First-principles data

1. tmeda adsorbed on Si-terminated CoSi2(111), tmeda: tetramethylethylenediamine: rev-vdW-DF2 shortest N-Si distance (adsorbate N, surface Si) 2.14 Å, longest C–N bond in the adsorbed species 1.50 Å, internal C-C bond length of the adsorbate 1.52 Å